Within r2SCAN+D3(BJ), a sheet of triclinic In₂GaSe₃ (P1, No. 1) (thickness of 2 layers) is found to have an electron affinity (EA) of 4.19 eV.
A neutral hafnium vacancy in monoclinic HfPtSSe₃ (Pm, No. 6) (relative to the pure elements, supercell of 24 atoms) was studied in DFT (PBE) (remark: doubtful: it includes the strain energy of another functional's geometry), where its formation enthalpy equals 6.47 eV.
Within DFT (PBEsol), ferroelectric LiTaO3 (R3c) is found to have a bulk modulus of 128 GPa. When it is measured, the bulk modulus is 124.6 GPa (single crystal, 298 K, constant E, Reuss value from measured single-crystal elastic constants).
The (10-10) surface of 6H-ZnS (P63mc) (10.9 Å film) was studied in WC (remark: doubtful: it includes the strain energy of another functional's geometry), where its surface energy equals 0.85 J/m2.
Within DFT (PBE), a neutral Ni vacancy in FeNi4 (I4/m) (30-atom cell) is found to have a mean outward relaxation of the nearest neighbours around the defect of -0.027 angstrom and a maximum atomic displacement in the host lattice of 0.074 angstrom.
a tetragonal TaNbC₂(110) slab (P4/mmm, No. 123) (4.4 Å thick film) was studied in WC (remark: doubtful: it includes the strain energy of another functional's geometry), where its surface energy equals 1.92 J/m2.
Within PBE+D3(BJ), a neutral Se vacancy (site 2 of 6) in Hf4SSe6Te (Pm) (24-atom cell) is found to have a mean outward relaxation of the nearest neighbours around the defect of 0.047 angstrom and a maximum atomic displacement in the host lattice of 0.103 angstrom.
monoclinic AlGa₇P₂As₆ (Cm, No. 8) was studied in DFT (PBE), where its conduction-band effective mass equals 0.07 m_e.
Within DFT (PBEsol), a (110) film of CuGaAl (about 8 Å thick, with indium in place of the outermost aluminum) is found to have a mean density of states in a window of roughly ±0.2 eV centred on E_F of 0.438 states/eV per atom.
Sn substituting for In in Sc5InN6 (P-3m1) (1 in 4) was studied in MACE-MPA-0 (machine-learned potential), where its energy of substitution equals 0.49 eV.
orthorhombic CoNiGeSi (Pmn2₁, No. 31) was studied in DFT (LDA) (remark: doubtful: it includes the strain energy of another functional's geometry), where its heat of formation equals -0.39 eV/atom.
Within rSCAN, the (010) facet of löllingite (iron diarsenide) (14.7 Å thick film) (remark: doubtful: it includes the strain energy of another functional's geometry) is found to have a surface energy of 1.40 J/m2.